Simulation summary

We ran r2SCAN with semicore states on an O atom (bonded to 2 In and 1 Ga at 1.83 to 2.13 Å) (the lower in coupling of 2 such) in a-InGaZnO4 (low density, 5.53 g/cc) (quenched sample no. 6, free of defects) (remark: such values missed their lab check; a learned potential made the glass; the sign means little, as η is near 1) and found that its ¹⁷O C_Q is -4.47 MHz.